{"compound": "InGaZnO4 in the amorphous phase", "system": "Ga atom (bonded to 4 O; 3.01 Å from the defect) at an O vacancy holding two H (charge +2; as one H on metal and a hydroxyl; the missing O was bonded to 3 In and 1 Zn; nearest metals Zn at 1.7 Å, In at 2.2 Å, In at 2.3 Å, In at 2.5 Å and Zn at 3.0 Å)", "method": "r²SCAN", "remark": "not checked against measurements; a learned potential made the glass; without the cell's charged background, about 0.2 eV higher per unit of positive charge; with the core hole its sign may differ", "initial-state Ga 1s core-level binding energy shift relative to the Ga average in the defect-free film [eV]": -0.15, "defect-induced initial-state shift in the Ga 1s binding energy of the same atom [eV]": -0.04}